First-principles data

[LAK on r²SCAN geometries] amorphous 4:2:3 indium-gallium-zinc oxide, Zn atom (bonded to 4 O; to 5 O without the defect; 2.37 Å from the defect) at an O vacancy holding two H (charge +2; as one H on metal and a hydroxyl; the missing O was bonded to 1 In, 1 Ga and 2 Zn; nearest metals Ga at 1.8 Å, Zn at 2.1 Å, In at 2.5 Å, Zn at 2.9 Å and Zn at 3.5 Å) (remark: such values missed their lab check; a learned potential made the glass): ⁶⁷Zn NMR quadrupolar coupling parameter C_Q = -14.4 MHz